Calculated properties

When the (001) surface of Zr2MoSi6 (space group C222) (20.0 Å film) is calculated with DFT-PBEsol, the near-Fermi-level density of states (DOS, window half-width ≈ 0.2 eV) is 0.412 states/eV per atom. We ran DFT-PBEsol on the (101) surface of La2Au2Al (space group P4/mbm) (10.8 Å film) and found that its near-Fermi-level density of states (DOS, window half-width ≈ 0.2 eV) is 0.741 states/eV per atom. We ran optPBE-vdW on a (110) slab of Sc3CP (space group #63) (thickness t = 6.6 Å) and found that its near-Fermi-level density of states (DOS, window half-width ≈ 0.2 eV) is 1.035 states/eV per atom. When MnNiP (space group P4/nmm) is calculated with MS-B86bl, the near-Fermi-level density of states (DOS, window half-width ≈ 0.2 eV) is 0.701 states/eV per atom, the spin polarization near the Fermi level is 13.23 % and the largest local magnetic moment (spin contribution) is 3.598 Bohr magnetons.